formula & space group & case & method & remark & E_surf [J/m2] \\
\hline
MnGaO3 & P-1 & (1-10) surface & r²SCAN & - & 1.07 \\
Ni2 Th1 Y2(20-1) & C2/m & - & r²SCAN & - & 1.13 \\
A15 niobium-germanium(110) & - & - & r²SCAN & - & 2.05 \\
Cu3Sn & P63/mmc & (30-31) surface & r²SCAN & - & 1.08 \\
Sn2O3 & R-3 & (0001) surface & r²SCAN & - & 0.03 \\
TaB & Cmcm & (010) surface & GGA-PBEsol & - & 3.65 \\
Au1 Cu4 Y1(111) & F-43m & - & r²SCAN & - & 1.50 \\
IrBi2 & P21/c & (100) surface & r²SCAN & - & 0.84 \\
As1 Hf1 O5 Tl1(011) & Pna2_1 & - & r²SCAN & may be polar & 0.94 \\
Fe3 Hg2 Th1(20-21) & P6/mmm & - & r²SCAN & perhaps lowered by a distortion & 0.87 \\
Ga7 In1 Mg3 Te16 Zn1(111) & P-4 & - & r²SCAN & - & 0.37 \\
VO2(B) & C2/m & (110) surface & r²SCAN & - & 0.76 \\
As1 B4 P3(116) & I-42m & - & r²SCAN & may be polar & 1.99 \\
Co1 Fe2 Mn1(112) & I4/mmm & - & r²SCAN & - & 2.33 \\
Cu2 O5 Sc2(203) & Pna2_1 & - & r2SCAN+U & may be polar & 1.33 \\
Nb2 Re3 Ta2 W1(221) & Pn-3m & - & r²SCAN & - & 3.56 \\
Al1 C1 S2 Ti1(132) & Cmcm & - & GGA-PBEsol & - & 0.07 \\
ordered BeTe0.75Se0.25(110) & I-42m & - & r2SCAN+rVV10 & - & 0.60 \\
orthorhombic BaNi2P4(112) & - & spin polarisation off & r²SCAN & - & 0.68 \\
NiBe & Pm-3m & (110) surface, no spin & r²SCAN & - & 2.52 \\
AgI (silver iodide) & P4/nmm & (100) slab & r2SCAN+rVV10 & perhaps lowered by a distortion & 0.28 \\
Ge5 Sn1(2-12) & P-1 & - & r2SCAN+rVV10 & - & 1.19 \\
B1 Ga4 N5(113) & P-4m2 & - & r²SCAN & - & 2.22 \\
Ag3 Mg1 Na2 Te4(10-10) & P-3m1 & - & r²SCAN & - & 0.29 \\
Fe4 Hf1 Sc1(111) & F-43m & - & r²SCAN & - & 2.31 \\
Bi2TiO5 & P1 & (010) surface & r²SCAN & - & 0.66 \\
RhBe & Pm-3m & (210) surface & r²SCAN & - & 2.54 \\
UHf3C4 & P4/nmm & (001) surface & GGA-PBEsol & - & 1.34 \\
Be3 Cd1 Se4(20-1) & P2_1 & - & r²SCAN & - & 0.43 \\
ordered NaSe0.5S0.5(10-10) & P-6m2 & - & r2SCAN+rVV10 & - & 0.40 \\
Ba2 Bi1(101) & I4/mmm & - & GGA-PBEsol & - & 0.44 \\
Hf1 Ni4 Si2(201) & P4_2/mnm & spin polarisation off & r²SCAN & - & 2.28 \\